loss of one H atom from adsorbed Ru(OH) to the Ru(101̄1) surface, leaving RuO* and H* / harmonic transition-state theory on optB88-vdW//rev-vdW-DF2 (remark: the same calculation in rev-vdW-DF2 missed its lab check on barriers; a much lower path may exist) / lg(k_fwd/s⁻¹) at 200 °C -1.0 / lg(k_fwd/s⁻¹) at 300 °C 1.2 / lg(k_fwd/s⁻¹) at 400 °C 2.8 / log10 of the backward rate constant in site⁻¹ s⁻¹ at 300 °C and unit coverages 1.6
reaction Mo(Cp)* → Mo* + (Cp)* on Mo(110) precovered with 10.7 O per nm², 1.12 nm² cell / harmonic transition-state theory on rev-vdW-DF2 (remark: this method missed its lab check on clean surfaces' barriers; the layer has a lower arrangement that the search missed; the saddle has no imaginary mode on a rigid slab; the layer rearranges into a higher form than its reference, and a lower one may exist; DFT didn't follow the whole path) / lg(k_fwd/s⁻¹) at 200 °C -16.8 / lg(k_fwd/s⁻¹) at 300 °C -11.8 / lg(k_fwd/s⁻¹) at 400 °C -8.3